{"formula": "Si substituting for Co at the coincidence interface of Si-terminated CoSi2(111) with Si-terminated 3C-SiC(111)", "case": "antisite coverage of 1 per 1.10 nm², lattice matching 9:13 (surface cells), θ = 13.9°, ε(SiC) = 1.5%, 1.5%", "xc": "RPBE", "remark": "not checked against measurements; an idealized interface, with no sites tried inside the SiC", "minimum segregation energy over all sites, relative to a substitutional site in bulk CoSi₂ (negative if bound) [eV]": -0.18}
{"formula": "Zr₅GaSn₃", "sg": "#193", "case": "cell and coordinates from the r²SCAN meta-GGA", "xc": "r2SCAN + Boltzmann transport with a constant mean free path", "remark": "this method missed its lab check; the mean Hall coefficient's sign depends on the scattering that is assumed; may not be converged; the bands' parts of the mean Hall coefficient nearly cancel, so unequal scattering could change even its sign; so anisotropic that a polycrystal's value can lie far from the mean", "ordinary Hall coefficient R0 at 295 K in a weak field parallel to a (negative for electron-like carriers) [×10⁻¹⁰ m³/C]": -0.893, "low-field ordinary Hall coefficient RH at 295 K for B ∥ c [×10⁻¹⁰ m³/C]": -0.387, "directionally averaged low-field Hall coefficient R0 at T = 295 K [×10⁻¹⁰ m³/C]": -0.725}